Compound & Space group & System & Functional & Remark & Result \\
\hline
VGe2 & I4/mmm & neutral B interstitial, 27-atom cell & HSE06 & - & density of states within about 0.4 eV of the Fermi energy 0.323 states/eV per atom \\
Sc2PBi & P6_3/mmc, #194 & - & PBEsol & - & frequency of the lowest Γ-point optical mode (negative values denote imaginary frequencies) 51.74 cm^-1 \\
(100)-oriented K3OBr surface & P4/mbm, #127 & 7.3 Å thin film & HISS & - & calculated direct gap Eg,dir 2.486 eV \\
Ba2P (barium phosphide) & Cmce, #64 & - & PBEsol & - & density of states within about 0.4 eV of the Fermi energy 0.706 states/eV per atom \\
Fe2NiAs (iron nickel arsenide) & I-4, #82 & (110) surface, 12.9 Å thin film & HSE06 & doubtful: it includes the strain energy of another functional's geometry & surface energy γ 0.5 J/m^2 \\
intermetallic MgHfPd2 & P6_3/mmc, #194 & neutral Hf-on-Mg antisite defect (HfMg), 32-atom simulation cell & PBEsol & - & density of states within about 0.4 eV of the Fermi energy 0.611 states/eV per atom \\
Sr4YTe5 (strontium yttrium telluride) & I4/m, #87 & - & PBEsol & - & density of states within about 0.2 eV of the Fermi energy 0.281 states/eV per atom \\
ScHfRuCo & F-43m & Rh substituting for Co, 1 in 8 & r2SCAN & doubtful: the cells may be in different spin or electronic states, so their differences needn't come from the stated change & lattice constant a 6.372 Å; average distance from the impurity site to the 8 nearest atoms 2.783 Å; relative change in volume per atom 1.750 % \\